First-principles data

Task: estimate the DD-PBE0 on HSE06 geometries result for a Pb-for-Zr substitution in monoclinic ZrO2 (charge +1, spin 1/2, about C1 symmetry, nucleus: Zr with 7 O at 2.06 to 2.28 Å, 2.13 Å from the atom with the most spin) (remark: the isotropic part lacks core polarization).
Answer: ⁹¹Zr dipolar hyperfine term T (A∥ = a_iso + 2T) 0.40 MHz